initially bare amorphous HfO2, after adsorbing 0.8 HCl per nm², 1.20 nm² cell | RPBE//r²SCAN+rVV10 (remark: one patch of a glass that a learned potential made) | shift of the vacuum level from the unmodified surface (against the potential deep in the slab) 0.09 eV
(10-10)-oriented β-phase Si3N4 with 3 Cl in place of each of 3.0 N atoms per nm² of its originally bare surface, surface area of 1.32 nm² per cell | RPBE//r²SCAN+rVV10 (remark: a rebuilt layer, which a real surface needn't reach; this coverage is unstable against its neighbours, or a lower structure was missed) | shift of the vacuum level from the unmodified surface (against the potential deep in the slab) 0.00 eV
surface formed by adsorbing HF on bare AlN(10-10) at an areal density of 9.7 nm⁻², surface area of 0.93 nm² per cell | r²SCAN+rVV10 (remark: a rebuilt layer, which a real surface needn't reach) | shift of the vacuum level from the unmodified surface (against the potential deep in the slab) 1.11 eV
hydroxylated (010) face of beta-Ga2O3, bearing 5.8 terminal and 5.8 bridging OH per square nanometer, onto which 1.5 HF per square nanometer have been adsorbed, surface area of 1.37 nm² per cell | r²SCAN+rVV10 | shift of the vacuum level from the unmodified surface (against the potential deep in the slab) 0.28 eV